Simulation summary

Pt2Al3 (space group No. 164), unsupported (0001) film with a thickness of 2.08 nm, made, 20 atomic planes, Al termination top and bottom, bulk-truncated d_12(Al–Pt) = 0.97 Å, 300 K, I ∥ [11-20] by PBEsol on rescaled r²SCAN geometries (remark: not checked against measurements) → ballistic conductance normalised to width 12.7 G₀/nm, conductance per unit cross-section in the ballistic limit 0.474 ×10¹⁵ S/m², specific ballistic conductance (G/A) divided by its bulk value 0.977, relative conductivity σ/σ_bulk (constant-τ approximation, same τ for both) 0.930
interstitial H near the interface of amorphous Al2O3 on ZnO(11-20), 0.8 Å into ZnO from interface 1, bonded to 1 O in charge state +1 and to 2 Zn in charge state -1 by HSE06 (remark: one site in one model; this method missed its lab check) → isotropic part of the 1H hyperfine tensor at the atom with the largest spin, charge state 0 842.0 MHz
wurtzite AlN (space group P63mc), Ga on Al's site next to Zn on Al's site, charge 0, spin 1/2, about Cs symmetry, nucleus: Ga with 4 N at 1.94 to 1.95 Å, part of the defect, 4.9 Å from the atom with the most spin by HSE06 (remark: the isotropic part lacks core polarization) → A_iso(⁶⁹Ga) -11.4 MHz, ⁶⁹Ga anisotropic hyperfine parameter b (A∥ = a + 2b) 3.09 MHz
α-cristobalite SiO2(101) with a single-silanol surface concentration of 4.9 × 10¹⁴ cm⁻², reaction Ga-O-H* + SiCl4 → Ga-O-SiCl3* + HCl (next cycle's ligand exchange; following O-H* + GaMe3 → O-GaMe2* + CH4 and then O-GaMe2* + H2O → O-GaMe(OH)* + CH4 and then O-GaMe(OH)* + H2O → O-Ga(OH)2* + CH4; the grafted Ga is bonded to one O and one OH of the surface), 1.63 nm² surface cell by r²SCAN+rVV10 (remark: not checked against measurements; the starting surface has a lower form) → adsorption energy E_ads of the reactant (negative = exothermic) -0.50 eV, E_rxn (non-interacting reactants to non-interacting products) -0.60 eV, energy of reaction ΔE_r at the most favourable site studied (reactants and products both separated) -0.68 eV, reaction energy ΔE from non-interacting reactants to adsorbed products, desorption not included -1.00 eV, energy of desorption of the volatile reaction product 0.40 eV
Si-I, complex formed by S on a lattice site and an interstitial N atom, charge 0, Cs symmetry, atom: the defect's N, with 3 Si as neighbours by r2SCAN (remark: a nearby empty level may soften the modes too much; may depend on the cell's size and k-points) → ω_E (stiffest axis, all other atoms clamped) 951 cm-1, middle principal Einstein frequency of the atom with the rest of the lattice held fixed 573 cm-1, ν̃_E (softest axis, all other atoms fixed) 252 cm-1
amorphous Ga-Zn oxide (Ga:Zn = 1:2), Ga atom (neighbours O at 1.89, 1.91, 1.95, 1.98 and 1.99 Å; nearest metal Zn at 2.76 Å; 4.26 Å from the defect) at an O vacancy holding one H (charge 0; as H on metal; the missing O was bonded to 1 Ga and 3 Zn; nearest metals Ga at 2.0 Å, Zn at 2.0 Å, Zn at 2.3 Å, Zn at 2.4 Å and Ga at 3.6 Å) by r2SCAN (remark: a learned potential made the glass; this form is never the stable one in HSE06) → s contribution to the local spin moment in the PAW sphere 0.002 electrons, p component of the local spin magnetization in the PAW sphere 0.001 electrons, spin-up minus spin-down d occupation in the atom's PAW sphere 0.001 electrons
Ru(0001)-(2×2) with 0.25 ML of O in hcp sites, surface Ru atom (bonded to O and 9 Ru, and to Zn of the adsorbate; 1.2 Å below the adsorbate-free surface's top heavy atom) beside intact adsorbed ZnEt2, θ = 0.57 nm⁻² by r²SCAN ΔSCF on r²SCAN+rVV10 geometries (remark: its lab check passed, but had no case like this; at best metastable, as a reacted form is lower) → Ru 3d5/2 core-level binding energy relative to E_F (calibrated against one experimental peak) 279.99 eV, Ru 3d5/2 core-level shift with respect to the substrate line -0.01 eV, initial-state part of BE(Ru 3d5/2) − BE(substrate Ru 3d5/2) 0.06 eV, final-state component of the Ru 3d5/2 CLS (referenced to the substrate line) -0.07 eV
tetragonal (P42/nmc) ZrO2 with Ca on 3.12% of the cation sites and W on 3.12% of the cation sites, stress-free, one quasi-random Zr30CaWO64 cell by PBEsol (remark: not checked against measurements) → shortest pseudocubic lattice parameter 5.075 Å, b_pc (a_pc ≤ b_pc ≤ c_pc) 5.086 Å, long-axis lattice parameter of the pseudocubic cell 5.178 Å
low-density non-crystalline InGaZnO4 (mass density 4.75 g/cm³), O atom (of a hydroxyl; neighbours Ga at 2.04 Å (which has 5 O), In at 2.26 Å (5 O), In at 2.42 Å (6 O); H at 0.976 Å; 0.98 Å from the defect) at interstitial H (charge +1; as a hydroxyl; nearest metals Ga at 2.5 Å, In at 2.8 Å, In at 2.9 Å, In at 3.0 Å and In at 3.0 Å), broadening of 1 eV, energy axis shifted so the ZnO peak matches experiment by LAK with a full core hole on r²SCAN geometries (remark: such values missed their lab check; a learned potential made the glass; includes a lasting rearrangement of the glass) → O K-edge onset energy (σ = 0.25 Mb) 533.70 eV, O K-edge XAS centroid (528–548 eV) 539.51 eV, O K-edge XANES peak energy (peak 1 of 2) 536.7 eV, E_peak (O K-edge XAS, 2nd of 2 peaks) 545.1 eV
TiTaN2 (space group No. 141), Bi diffusion via vacancies, ordered compound, not a random alloy, X_N–V_N pair (X = migrating atom) by optB86b-vdW on r²SCAN geometries (remark: the same calculation in r2SCAN missed its lab check) → activation energy for diffusion with a frozen-in vacancy concentration 1.75 eV
SiO2/strained-Si0.5Ge0.5(001) (in-plane lattice constant of Si), Si atom (bonded to 1 H at 1.62 Å, 2 Si at 2.33 to 2.34 Å and 2 Ge at 2.37 to 2.58 Å; bonded to the added H; 8.9 Å into the Si0.5Ge0.5 from the interface) at interstitial H (charge -1; 7.9 Å into the Si0.5Ge0.5 from the interface) in a stack by r²SCAN ΔSCF on HSE06 geometries (remark: atoms' shifts narrowly missed their lab check; one small model of the interface; the alloy is an ordered stand-in; the frozen core made Si's shifts 12% too large in test molecules) → Si 2p BE shift (reference: mean line position inside defect-free Si0.5Ge0.5) -0.45 eV
a free-standing (-111) film of 6 cation layers cut from monoclinic (P21/c) Hf0.5Zr0.5O2, Hf and Zr in alternate planes, with 2 H2O taken up on each face, doped with 2 Y for Hf and 1 O vacancy per 44 Å² cell, dopants in the outermost cation layer at the face with the higher vacuum level before doping by r²SCAN on r²SCAN+rVV10 geometries (remark: the same calculation in r2SCAN+rVV10 missed its lab check) → Y segregation energy relative to the slab centre (negative if favourable) -0.870 eV per Y